Simulation summary

A neutral Zr_In center in Zr₇In in Fm3̄m (supercell of 32 atoms) was studied in r2SCAN, where its near-Fermi-level density of states (DOS, window half-width ≈ 0.4 eV) equals 1.314 states/eV per atom.
Within PBEsol, ordered Ti₆ZnAl₀.₅Ga₀.₅ in Fm3̄ is found to have a mean atomic volume of 16 A^3/atom.
Within HSE06, a Ni_Ag center in AgTaCl₆ in R3̄ (sublattice concentration 1/4) (remark: doubtful: it includes the strain energy of another functional's geometry) is found to have a substitutional energy of -0.3 eV.
Within PBEsol, a Sb_Ge center in ordered Ge₀.₁₂₅Si₀.₈₇₅ in R3̄m (biaxially strained by +0.8% in the (0001) plane ({111} in cubic notation), substituted fraction 1/4) is found to have a near-Fermi-level density of states (DOS, window half-width ≈ 0.4 eV) of 0.451 states/eV per atom.
An Ir_Rh center in Sr₃Au₂Rh₂Ge₄ in C2/m (sublattice concentration 1/6) was studied in r2SCAN, where its near-Fermi-level density of states (DOS, window half-width ≈ 0.4 eV) equals 0.422 states/eV per atom.
ZrTaNi4Si4 in Cmmm was studied in r2SCAN, where its crystallographic density D_x equals 7.864 g/cm3, its average nearest-neighbor distance equals 2.356 Å, its length of lattice vector a equals 5.167 Å, its b equals 9.800 Å, its c lattice constant equals 5.165 Å and its average bond length from Ta to its 16 closest atoms equals 2.940 Å.
An As_P center (4-fold site) in CaBe2Ge2-type ThCo₂P₂ (sublattice concentration 1/12) was studied in r2SCAN, where its substitutional energy equals 0.8 eV.
A neutral Sr_Y center (site 3 of 3) in SrY₃In₄ in P4/mmm (32-atom cell, μ_i = μ_i(pure element)) was studied in PBEsol, where its defect formation energy equals 0.5 eV.
Within r2SCAN, CaSc₂In₉ in P4/mmm is found to have a length of lattice vector a of 4.548 Å and a c lattice constant of 13.73 Å.
Within r2SCAN, a Ca_Ag center in LaAgOSe in P4/nmm (sublattice concentration 1/8) is found to have a substitutional energy of -1.2 eV.
A Ta_Al center in magnesium aluminum oxide (MgAl₂O₄) in Cmcm (sublattice concentration 1/12) was studied in r2SCAN (remark: doubtful), where its substitutional energy equals 4.9 eV.
Within HSE06, a Co_W center (site 1 of 2) in gamma-tungsten(VI) oxide (sublattice concentration 1/8) (remark: doubtful: it includes the strain energy of another functional's geometry) is found to have a substitutional energy of 9.9 eV.